At the HSE06 on r2SCAN+rVV10 geometries level, layered hexagonal (held flat) AlN with Si on 6.25% of the cation sites and compensating vacancies on 2.08% of the cation sites (clamped to the wurtzite phase's (0001) plane at -1% biaxial strain, one quasi-random Al44Si3N48 cell) (remark: not checked against measurements) shows a valence-band maximum (VBM) position vs. that of the WZ film, with energies lined up at the anions of 0.07 eV and a bottom of the conduction band relative to that in the wurtzite film after aligning at the anion sites of 0.66 eV.